Q: What does PBE0-D3(BJ) give for the gas-phase reaction Al(C2H5)F2 → AlHF2 + C2H4 (remark: the same calculation in ωB97M-V missed its lab check on main-group barriers)?
A: The one-step enthalpy of activation, 298 K is 159.2 kJ/mol and the one-step entropy of activation (298 K, 1 bar) is -21 J/(mol K).